Calculated properties

PdPt5Cu4 (P2/m); PET-OMat-S (machine-learned potential); K0: 193 GPa
SrCaNI(11-20) surface (R-3m), film thickness 3.9 Å; DFT (r2SCAN); ionization potential (IP): 3.15 eV
Ca2Au2AsSb(11-20) surface (P3m1), film thickness 6.8 Å; DFT-PBEsol; surface energy: 0.72 J/m²
CoNi4Cu3 (P3m1), point defect Ag_Cu (next to 3 Co and 9 Cu), 8.33% Ag doping; DFT-PBEsol (remark: doubtful: differences from other cells or methods may come from unequal k-meshes, smearings or other settings); total magnetization of the cell: 15.11 μ_B
YSc2Al (P4/mmm), neutral Al vacancy, 32-atom cell; DFT (r2SCAN); density of electronic states g(E) within roughly 0.4 eV on either side of the Fermi level: 1.328 states/eV per atom
CsO2Cl(100) surface (Cmcm), film thickness 9.7 Å; DFT-PBEsol; E_vac − E_CBM: 2.28 eV
AuCu6Sn5 (P-6m2), Pt substituting for Cu (site 1 of 3), 1 in 18; DFT (LDA); density of electronic states g(E) within roughly 0.4 eV on either side of the Fermi level: 0.362 states/eV per atom
Hf3VO8 (C2/m); PBEsol0; theoretical energy gap between occupied and unoccupied states: 3.401 eV; maximum site-projected spin moment: 0.993 μ_B
CaIr2Sn2(110) surface (P4/nmm), film thickness 8.7 Å; DFT (r2SCAN); average nearest-neighbour interatomic distance: 2.684 Å; extent of the slab's atomic coordinates along the surface normal: 7.509 Å; minimum interatomic distance: 2.569 Å
Zr4Ir3Co (Pm); PBEsol+DMFT; largest lasting magnetic moment of any d shell in the paramagnetic regime: 0.153 μ_B; maximum short-time (τ = 0) d-shell moment: 1.437 μ_B; quasiparticle mass enhancement: 1.080
IrGe4 (P3_121), point defect Lu_Ir, sublattice concentration 1/6; DFT (r2SCAN); density of electronic states g(E) within roughly 0.4 eV on either side of the Fermi level: 0.278 states/eV per atom
Sc2TiRh3 (P4/mmm); DFT-PBEsol; density of electronic states g(E) within roughly 0.2 eV on either side of the Fermi level: 0.710 states/eV per atom
Hf2TaSe6 (R-3), sheet, 4 layers; r2SCAN+D3(BJ); theoretical Eg: 0.00 eV
LaIr2GeP(100) surface (P4/nmm), film thickness 8.3 Å; DFT-PBEsol; density of electronic states g(E) within roughly 0.2 eV on either side of the Fermi level: 0.619 states/eV per atom
Sc2ZrGa9 (P4/mmm); DFT-PBEsol; density of electronic states g(E) within roughly 0.4 eV on either side of the Fermi level: 0.386 states/eV per atom
In2PAs (P4/mmm); PET-OMAD-S (machine-learned potential); elastic stiffness coefficient c44: 18.44 GPa; Poisson's ratio (Hill): 0.302; aggregate compressional wave velocity VP: 4.139 km/s; polycrystalline transverse sound velocity: 2.205 km/s; θD from the mean sound velocity: 263.8 K
MgCuSTe (Cc); SevenNet-0 (machine-learned potential) (remark: doubtful: it relaxed to a cell whose proportions differ from the given one's by over 8%); formation enthalpy: -0.57 eV/atom
Cu6SnWSe8 (I-4m2), Zn substituting for Cu, 1 in 12; DFT-PBEsol (remark: doubtful: the moment doesn't fit the electron count, so bands are partly filled on this k-mesh); theoretical energy gap between occupied and unoccupied states: 0.000 eV
MgPb3S2Se2(10-10) surface (R-3m), film thickness 5.9 Å; hybrid DFT (HSE06); ionization potential (IP): 5.19 eV
RuNi2Cu2(10-11) surface (R-3m), film thickness 8.8 Å; WC; work function: 4.62 eV
Sn3SiSe5O3 (C2); SCAN+rVV10 (remark: doubtful: it includes the strain energy of another functional's geometry); formation enthalpy: -0.50 eV/atom
Ba5GaSi2 (Fmmm); DFT-PBEsol; density of electronic states g(E) within roughly 0.4 eV on either side of the Fermi level: 0.905 states/eV per atom
thortveitite-type Sc2Ge2O7, point defect Bi_Ge, sublattice concentration 1/6; hybrid DFT (HSE06); substitutional energy: 4.70 eV
ZnCuW2S8 (C2); rev-vdW-DF2; atomic volume: 21.1 A^3/atom
Sc4Ru3Co(100) surface (I4/mmm), film thickness 4.4 Å; DFT-PBEsol; work function: 3.70 eV
CsCaP (P4/nmm), K substituting for Ca, 1 in 8; r2SCAN0; theoretical largest energy gap near the Fermi level: 2.117 eV; theoretical energy gap between occupied and unoccupied states: 0.000 eV; total magnetization of the cell: 1 μ_B; maximum site-projected spin moment: 0.190 μ_B
Co4NiSi5 (P4/m), point defect Pt_Ni, sublattice concentration 1/4; N12 (remark: doubtful: the cells may differ in a second way, such as a distortion that only some of them made, so their differences needn't come from the stated change); density of electronic states g(E) within roughly 0.4 eV on either side of the Fermi level: 0.649 states/eV per atom; spin polarization around the Fermi energy: -4.52 %; total magnetization of the cell: 1.404 μ_B; maximum site-projected spin moment: 0.130 μ_B
In3Al3P5Sb (P3m1), Ge substituting for Al (site 2 of 3), 1 in 12; DFT (LDA); density of electronic states g(E) within roughly 0.4 eV on either side of the Fermi level: 0.098 states/eV per atom
LaCoNiAs2 (I-4m2), (100) surface, 6.1 Å film; HISS; magnetic moment per atom: 0.38 μ_B/atom
Ti4VC2N3 (R3m), point defect S_N (site 3 of 3), sublattice concentration 1/12; DFT (r2SCAN); substitutional energy: 1.76 eV
CuZn3Ga(100) surface (Cmcm), film thickness 8.6 Å; rev-vdW-DF2 (remark: doubtful: it includes the strain energy of another functional's geometry); surface energy: 0.84 J/m²
Cd4Zn2S3Te3 (P3m1); HSE12; theoretical largest energy gap near the Fermi level: 1.270 eV; theoretical energy gap between occupied and unoccupied states: 1.270 eV